Simulation summary

tetragonal Tl$_2$MnCl$_2$F$_2$ (I4/mmm) by r2SCAN+U+rVV10 => mean Bader atomic volume of thallium 26.9 Å3, mean Bader atomic volume of manganese 10.5 Å3, mean Bader atomic volume of chlorine 28.6 Å3, mean Bader atomic volume of fluorine 13.7 Å3
orthorhombic La$_3$CS$_2$ (Fddd) by DFT-r2SCAN => mean Bader atomic volume of lanthanum 22.1 Å3, mean Bader atomic volume of carbon 22.2 Å3, mean Bader atomic volume of sulfur 28.5 Å3
cubic ThRh$_3$ (Pm$\bar{3}$m) by DFT-r2SCAN => mean Bader atomic volume of thorium 17.8 Å3, mean Bader atomic volume of rhodium 17.1 Å3
rhombohedral SrZn$_3$(CO$_3$)$_4$ (R32) by DFT-r2SCAN => mean Bader atomic volume of strontium 15.9 Å3, mean Bader atomic volume of zinc 8.9 Å3, mean Bader atomic volume of carbon 3.0 Å3, mean Bader atomic volume of oxygen 13.1 Å3
tetragonal TaRh$_2$Cu (P4/mmm) by DFT-r2SCAN => mean Bader atomic volume of tantalum 12.5 Å3, mean Bader atomic volume of rhodium 16.1 Å3, mean Bader atomic volume of copper 11.3 Å3
monoclinic MoCrSi$_4$ (C2/m) by DFT-r2SCAN => mean Bader atomic volume of molybdenum 14.1 Å3, mean Bader atomic volume of chromium 10.3 Å3, mean Bader atomic volume of silicon 12.7 Å3
tetragonal NaPbYF$_6$ (P4$_2$nm) by DFT-r2SCAN => mean Bader atomic volume of sodium 8.7 Å3, mean Bader atomic volume of lead 22.7 Å3, mean Bader atomic volume of yttrium 12.6 Å3, mean Bader atomic volume of fluorine 18.4 Å3
Ca3Rh2Bi4 (C2/m) by r2SCAN+rVV10 => mean Bader atomic volume of calcium 15.2 Å3, mean Bader atomic volume of rhodium 22.7 Å3, mean Bader atomic volume of bismuth 36.6 Å3
monoclinic Li$_2$NiSn(PO$_4$)$_2$ (P2$_1$/m) by r2SCAN+U => mean Bader atomic volume of lithium 3.5 Å3, mean Bader atomic volume of nickel 9.5 Å3, mean Bader atomic volume of tin 21.8 Å3, mean Bader atomic volume of phosphorus 2.8 Å3, mean Bader atomic volume of oxygen 15.4 Å3
rhombohedral ordered ZrAs$_{0.25}$P$_{0.75}$ (R$\bar{3}$m) by DFT-r2SCAN => mean Bader atomic volume of zirconium 13.8 Å3, mean Bader atomic volume of arsenic 26.0 Å3, mean Bader atomic volume of phosphorus 23.6 Å3
monoclinic Al(SH)Se (Cm) by r2SCAN+rVV10 => mean Bader atomic volume of aluminum 6.1 Å3, mean Bader atomic volume of hydrogen 5.8 Å3, mean Bader atomic volume of selenium 37.6 Å3, mean Bader atomic volume of sulfur 31.4 Å3
orthorhombic CuGaHfSe$_3$ (Cmcm) by DFT-r2SCAN => mean Bader atomic volume of gallium 21.4 Å3, mean Bader atomic volume of copper 13.2 Å3, mean Bader atomic volume of hafnium 13.3 Å3, mean Bader atomic volume of selenium 27.9 Å3
rhombohedral LuGaSe$_2$ (R$\bar{3}$m) by r2SCAN+rVV10 => mean Bader atomic volume of lutetium 14.6 Å3, mean Bader atomic volume of gallium 22.0 Å3, mean Bader atomic volume of selenium 31.7 Å3
monoclinic Ti$_2$CoP (P2$_1$/m) by DFT-r2SCAN => mean Bader atomic volume of titanium 10.1 Å3, mean Bader atomic volume of cobalt 16.1 Å3, mean Bader atomic volume of phosphorus 18.8 Å3
orthorhombic Ti$_4$Mo$_3$Pt (Pmmm) by DFT-r2SCAN => mean Bader atomic volume of titanium 10.1 Å3, mean Bader atomic volume of molybdenum 20.4 Å3, mean Bader atomic volume of platinum 23.0 Å3
SrAu2Al3 (C2/m) by DFT-r2SCAN => mean Bader atomic volume of strontium 18.4 Å3, mean Bader atomic volume of gold 34.7 Å3, mean Bader atomic volume of aluminum 11.4 Å3
Ba2La2Cu2Ti2O11 (P4/mmm) by r2SCAN+U => mean Bader atomic volume of barium 21.7 Å3, mean Bader atomic volume of lanthanum 17.2 Å3, mean Bader atomic volume of copper 10.1 Å3, mean Bader atomic volume of titanium 6.7 Å3, mean Bader atomic volume of oxygen 12.3 Å3
Sr3Ag2In (P4/mmm) by DFT-r2SCAN => mean Bader atomic volume of strontium 21.6 Å3, mean Bader atomic volume of silver 37.9 Å3, mean Bader atomic volume of indium 44.4 Å3
tetragonal MgNiIn$_4$ (I4/mcm) by DFT-r2SCAN => mean Bader atomic volume of magnesium 6.7 Å3, mean Bader atomic volume of nickel 18.3 Å3, mean Bader atomic volume of indium 25.6 Å3
orthorhombic TlNpTaO$_6$ (Imma) by r2SCAN+U => mean Bader atomic volume of thallium 35.3 Å3, mean Bader atomic volume of neptunium 14.0 Å3, mean Bader atomic volume of tantalum 9.0 Å3, mean Bader atomic volume of oxygen 15.6 Å3
La2ScHfAs4 (P2/m) by DFT-r2SCAN => mean Bader atomic volume of lanthanum 22.2 Å3, mean Bader atomic volume of scandium 11.6 Å3, mean Bader atomic volume of hafnium 15.0 Å3, mean Bader atomic volume of arsenic 30.9 Å3
olivine-type Mg$_2$SiS$_4$ (Pnma) by DFT-r2SCAN => mean Bader atomic volume of magnesium 5.8 Å3, mean Bader atomic volume of silicon 5.7 Å3, mean Bader atomic volume of sulfur 30.7 Å3
TlI2Br6 (C2/c) by r2SCAN+rVV10 => mean Bader atomic volume of thallium 19.6 Å3, mean Bader atomic volume of iodine 39.9 Å3, mean Bader atomic volume of bromine 36.5 Å3
Sc6PtP2Se3 (C2/m) by DFT-r2SCAN => mean Bader atomic volume of scandium 10.9 Å3, mean Bader atomic volume of platinum 30.9 Å3, mean Bader atomic volume of phosphorus 27.6 Å3, mean Bader atomic volume of selenium 29.2 Å3